Task: estimate the DFT-r2SCAN result for Ir2ReO6 (P42/mnm).
Answer: density ρ 11.40 g/cm³, E_hull (compound itself excluded from the hull) 79 meV per atom and electronic DOS g(EF) 0.07 per eV per atom

Task: estimate the DFT-r2SCAN result for La3Bi5O12(310) (I-43m).
Answer: surface energy 0.80 J m-2

Q: What does r2SCAN0 give for Cs15NaCa16I16Br32 (Fmm2)?
A: The magnetic moment is 0.00 Bohr magnetons per atom.

Task: estimate the DFT-r2SCAN result for LiCa4B3N6 (Im-3m).
Answer: ε∞ (r2SCAN) 4.09

Q: What does r2SCAN+rVV10 give for InGa3Se5 (C2)?
A: The incompressibility is 28 GPa.

Q: What does r2SCANh give for Be2BPN4 (I-4)?
A: The calculated minimum direct energy gap is 5.12 eV, the density ρ is 3.35 g/cm³ and the E_hull (compound itself excluded from the hull) is 29 meV per atom.

Q: What does DFT-HSE06 give for Cs4Bi2O5 (P21/m)?
A: The calculated bandgap energy is 3.26 eV.

Task: estimate the DFT-r2SCAN result for InZr2S3 (P-6m2) (remark: the magnetic order is undecided).
Answer: largest atomic magnetic moment 0.14 μ_B, saturation magnetisation μ_0M_s 0.07 T and magnitude of the spin polarisation of the Fermi-level density of states 74 %

Q: What does r2SCAN+rVV10 give for InHf3S6 (Cm)?
A: The atomic volume is 25.4 Å3/atom.

Q: What does DFT-r2SCAN give for CrO(PO4) (P4/n)?
A: The density ρ is 3.35 g/cm³, the E_hull (compound itself excluded from the hull) is -6 meV per atom and the cohesive energy is 5.11 eV per atom.

Q: What does DFT-r2SCAN give for TiPtAl5 (P4/mmm)?
A: The density ρ is 5.50 g/cm³, the E_hull (compound itself excluded from the hull) is 80 meV per atom, the cohesive energy is 4.64 eV per atom and the electronic DOS g(EF) is 0.40 per eV per atom.

Task: estimate the r2SCAN+rVV10 result for ordered BeTe0.25Se0.75 (I-42m).
Answer: shear elastic modulus 53 GPa and elastic modulus 128 GPa